Simulation summary

hafnium zirconium oxide (HfZrO$_4$) [P2$_1$/c] was studied in GGA-PBEsol, where its crystallographic density D$_x$ equals 7.336 g/cc, its average nearest-neighbor distance equals 2.085 Å, its lattice constant a equals 5.816 Å, its lattice parameter b equals 4.838 Å, its c-axis lattice parameter equals 5.815 Å and its conventional unit-cell parameter β equals 112.6 °.

Within GGA-PBE, palladium iridium silicide (PdIrSi) [P-62m] is found to have a crystallographic density D$_x$ of 12.52 g/cc, an average nearest-neighbor distance of 2.431 Å, a lattice constant a of 6.316 Å, a c-axis lattice parameter of 3.762 Å and an average distance from the Ir site to its 4 nearest neighbors of 2.434 Å.

Within GGA-PBE, nickel yttrium tin sulfide (NiY$_2$SnS$_6$) [P-6m2] is found to have a crystallographic density D$_x$ of 3.884 g/cc, an average nearest-neighbor distance of 2.463 Å, a lattice constant a of 4.340 Å, a c-axis lattice parameter of 14.35 Å and an average distance from the Ni site to its 5 nearest neighbors of 2.371 Å.

Within GGA-PBE, palladium niobium telluride (Pd$_3$Nb$_2$Te$_8$) [Pbam] is found to have a crystallographic density D$_x$ of 6.750 g/cc, an average nearest-neighbor distance of 2.669 Å, a lattice constant a of 11.80 Å, a lattice parameter b of 16.54 Å, a c-axis lattice parameter of 3.847 Å and an average distance from the Te site to its first coordination shell of 2.740 Å.

Within GGA-PBEsol, PdIn3 [P63/mmc] is found to have a crystallographic density D$_x$ of 7.622 g/cc, an average nearest-neighbor distance of 2.714 Å, a lattice constant a of 8.723 Å, a c-axis lattice parameter of 2.981 Å and an average distance from the Pd site to its 8 nearest neighbors of 2.781 Å.

Within GGA-PBEsol, rock-salt GaAs [Fm-3m] is found to have a crystallographic density D$_x$ of 6.431 g/cc, an average nearest-neighbor distance of 2.653 Å, a lattice constant a of 5.306 Å and a minimum pair distance r$_{min}$ around Ga sites of 2.653 Å. In the lab, GaAs (zincblende, F-43m) shows a density of 5.32 g/cm³ (300 K).

magnesium copper sulfide (Mg$_6$CuS$_7$) [R-3m] was studied in GGA-PBE, where its crystallographic density D$_x$ equals 2.952 g/cc, its average nearest-neighbor distance equals 2.585 Å, its lattice constant a equals 3.670 Å, its c-axis lattice parameter equals 62.77 Å and its average distance from the Cu site to its 6 nearest neighbors equals 2.518 Å.

potassium cobalt nickel oxide (K$_2$CoNiO$_4$) [P-3m1] was studied in GGA-PBE, where its crystallographic density D$_x$ equals 4.613 g/cc, its average nearest-neighbor distance equals 2.156 Å, its lattice constant a equals 3.047 Å, its c-axis lattice parameter equals 11.63 Å and its average distance from the K site to its 6 nearest neighbors equals 2.636 Å.

WPCl [P-6m2] was studied in PBE+D3(BJ), where its crystallographic density D$_x$ equals 8.207 g/cc, its average nearest-neighbor distance equals 2.502 Å, its lattice constant a equals 3.011 Å, its c-axis lattice parameter equals 12.90 Å and its average distance from the Cl site to its 3 nearest neighbors equals 2.522 Å.

hexagonal VWS2Se2 [No. 187] was studied in rev-vdW-DF2, where its crystallographic density D$_x$ equals 6.676 g/cc, its average nearest-neighbor distance equals 2.450 Å, its lattice constant a equals 3.229 Å, its c-axis lattice parameter equals 12.58 Å and its average distance from the W site to its 6 nearest neighbors equals 2.429 Å.

Sr2SnTiO6 [P4/mmm] was studied in r²SCAN, where its crystallographic density D$_x$ equals 5.708 g/cc, its average nearest-neighbor distance equals 2.131 Å, its lattice constant a equals 3.999 Å, its c-axis lattice parameter equals 7.966 Å and its average distance from the Sn site to its 6 nearest neighbors equals 2.019 Å.

Zr$_2$Ca$_2$Se$_3$Te$_3$ [Amm2] was studied in rev-vdW-DF2, where its crystallographic density D$_x$ equals 4.743 g/cc, its average nearest-neighbor distance equals 2.810 Å, its lattice constant a equals 6.418 Å, its lattice parameter b equals 7.065 Å, its c-axis lattice parameter equals 13.63 Å and its average distance from the Ca site to its 2 nearest neighbors equals 3.017 Å.

lanthanum copper vanadium oxide (La$_2$CuVO$_6$) [P4/mmm] was studied in GGA-PBEsol, where its crystallographic density D$_x$ equals 6.985 g/cc, its average nearest-neighbor distance equals 2.047 Å, its lattice constant a equals 3.792 Å, its c-axis lattice parameter equals 8.075 Å and its average distance from the Cu site to its 6 nearest neighbors equals 1.975 Å.

manganese boride (MnB$_2$) [P6/mmm] was studied in GGA-PBEsol (remark: not the ground state), where its crystallographic density D$_x$ equals 5.730 g/cc, its average nearest-neighbor distance equals 1.894 Å, its lattice constant a equals 2.976 Å, its c-axis lattice parameter equals 2.892 Å and its average distance from the Mn site to its 12 nearest neighbors equals 2.246 Å. Measurements on MnB2 (P6/mmm) find a density of 5.3 g/cm³ (hexagonal, 298 K) and a = 3.009, c = 3.039 Å.

Ge$_2$Ga$_2$S$_5$ [P-3m1] was studied in rev-vdW-DF2, where its crystallographic density D$_x$ equals 4.250 g/cc, its average nearest-neighbor distance equals 2.525 Å, its lattice constant a equals 3.659 Å, its c-axis lattice parameter equals 15.00 Å and its average distance from the S site to its first coordination shell equals 2.598 Å.

Sr3Ru2O7 [I4/mmm] was studied in GGA-PBEsol, where its crystallographic density D$_x$ equals 6.202 g/cc, its average nearest-neighbor distance equals 2.107 Å, its lattice constant a equals 3.899 Å, its c-axis lattice parameter equals 20.32 Å and its average distance from the Ru site to its 6 nearest neighbors equals 1.965 Å. Experiment gives it a = 3.89, c = 20.552 Å (Sr3Ti2O7 type).

V$_3$Ta$_2$CN$_4$ [I4/mmm] was studied in GGA-PBEsol, where its crystallographic density D$_x$ equals 10.24 g/cc, its average nearest-neighbor distance equals 2.044 Å, its lattice constant a equals 2.981 Å, its c-axis lattice parameter equals 21.27 Å and its average distance from the V site to its 6 nearest neighbors equals 2.093 Å.

cadmium zinc selenide (CdZn$_3$Se$_4$) [Amm2] was studied in GGA-PBE, where its crystallographic density D$_x$ equals 5.185 g/cc, its average nearest-neighbor distance equals 2.505 Å, its lattice constant a equals 4.126 Å, its lattice parameter b equals 8.272 Å, its c-axis lattice parameter equals 11.72 Å and its average distance from the Se site to its 4 nearest neighbors equals 2.534 Å.

Within r²SCAN, hafnium vanadium titanium silicide (HfV$_2$TiSi$_4$) [R3m] is found to have a crystallographic density D$_x$ of 6.093 g/cc, an average nearest-neighbor distance of 2.499 Å, a lattice constant a of 4.027 Å, a c-axis lattice parameter of 25.65 Å and an average distance from the V site to its 6 nearest neighbors of 2.469 Å.

cubic TiBaO$_3$ (-1% uniaxial strain along [001]) was studied in LDA, where its crystallographic density D$_x$ equals 6.304 g/cc, its average nearest-neighbor distance equals 2.132 Å, its minimum distance from Ba to its nearest neighbors equals 2.784 Å, its maximum distance from Ba to its first-shell neighbors equals 2.802 Å and its average Poisson strain equals 0.262 %. Experimentally, unstrained TiBaO3 (cubic, Pm-3m) has a density of 6.02 g/cm³.

InNa$_2$ClBr$_2$ [P3m1] was studied in GGA-PBE, where its crystallographic density D$_x$ equals 3.377 g/cc, its average nearest-neighbor distance equals 3.011 Å, its lattice constant a equals 4.300 Å, its c-axis lattice parameter equals 10.93 Å and its average distance from the In site to its 6 nearest neighbors equals 3.262 Å.

titanium hafnium oxide (TiHf$_3$O$_8$) [C2/m] was studied in GGA-PBE, where its crystallographic density D$_x$ equals 8.082 g/cc, its average nearest-neighbor distance equals 2.028 Å, its lattice constant a equals 9.591 Å, its lattice parameter b equals 6.333 Å, its c-axis lattice parameter equals 4.812 Å and its conventional unit-cell parameter β equals 90.08 °.

barium zirconium tin oxide (Ba$_3$ZrSn$_2$O$_9$) [Cmmm] was studied in GGA-PBE, where its crystallographic density D$_x$ equals 6.636 g/cc, its average nearest-neighbor distance equals 2.261 Å, its lattice constant a equals 5.921 Å, its lattice parameter b equals 17.76 Å, its c-axis lattice parameter equals 4.210 Å and its average distance from the Sn site to its 6 nearest neighbors equals 2.094 Å.

Within rev-vdW-DF2, ReZrS$_2$Te$_2$ [P-6m2] is found to have a crystallographic density D$_x$ of 7.289 g/cc, an average nearest-neighbor distance of 2.682 Å, a lattice constant a of 3.393 Å, a c-axis lattice parameter of 13.64 Å and an average distance from the Zr site to its 6 nearest neighbors of 2.941 Å.